Calculated properties

KGaF3 (space group P-1) by GGA-PBEsol -> relative permittivity ε_r (electronic contribution, averaged over directions) 2.217, directionally averaged long-wavelength refractive index 1.489